First-principles data

When GeH4 [I-43m] (at 1 GPa) is calculated with HSE06+D3, the volume per atom is 12.8 A^3/atom.

When Y2ZnPtO6 [C2/m] is calculated with MS2, the calculated energy band gap is 2.23 eV.

When HfO7SnSr3 [I4mm] is calculated with r2SCAN, the average electron effective mass is 0.45 mₑ.

When Al3Fe2Pt [P4/mmm] is calculated with SOGGA (remark: without LO-TO splitting), the highest-frequency Γ mode without LO–TO splitting is 382 cm⁻¹.